First-principles data

MnFe$_3$PdNi$_5$ [Pmm2]
functional: GGA-PBEsol
E$_{form}$: 0.00 eV per atom

In$_4$Ge$_4$Te$_3$S [Pm]
functional: HLE17
remark: doubtful: the gap is so narrow that the bands may be crossed or inverted
calculated minimum direct energy gap: 0.083 eV